Compound & System & Functional & Remark & ¹⁷O NMR quadrupolar coupling parameter C_Q [MHz] \\
\hline
InGaZnO$_4$ (amorphous, quench rate = 270 K/ps) & O atom (bonded to 1 In, 1 Ga and 2 Zn; to 2 In and 2 Zn without the defect; 1.84 Å from the defect) at an O vacancy holding one H (charge +1; as H on metal; the missing O was bonded to 1 In, 1 Ga and 2 Zn; nearest metals Ga at 1.9 Å, In at 2.2 Å, Zn at 2.3 Å, Zn at 2.5 Å and Zn at 3.6 Å) & LAK on r2SCAN geometries & such values missed their lab check; a learned potential made the glass; includes a lasting rearrangement of the glass; the sign means little, as η is near 1 & 2.44 \\